Calculated properties

At the DFT (PBEsol) level, InYSe2 (Cccm) shows a formation energy from the elements of -1.10 eV per atom. According to r2SCAN meta-GGA, Sn5Ge6C (#6) has a formation energy from the elements of 0.33 eV per atom.